r2SCAN predicts that B11 TiCu has a root-mean-square displacement of Ti along one axis at 0 K of 0.041 Å and a root-mean-square displacement of Cu along one axis at 0 K of 0.044 Å.

r2SCAN+rVV10 gives Ba4As2Se (No. 227) a root-mean-square displacement of Ba along one axis at 0 K of 0.045 Å, a root-mean-square displacement of As along one axis at 0 K of 0.051 Å and a root-mean-square displacement of Se along one axis at 0 K of 0.053 Å.

r2SCAN+U predicts that Ni2Sc2O7 (No. 227) has a root-mean-square displacement of Ni along one axis at 0 K of 0.031 Å, a root-mean-square displacement of Sc along one axis at 0 K of 0.044 Å and a root-mean-square displacement of O along one axis at 0 K of 0.050 Å.

r2SCAN predicts that Cu3CdTi4O12 (No. 204) has a root-mean-square displacement of Cu along one axis at 0 K of 0.039 Å, a root-mean-square displacement of Cd along one axis at 0 K of 0.045 Å, a root-mean-square displacement of Ti along one axis at 0 K of 0.042 Å and a root-mean-square displacement of O along one axis at 0 K of 0.055 Å.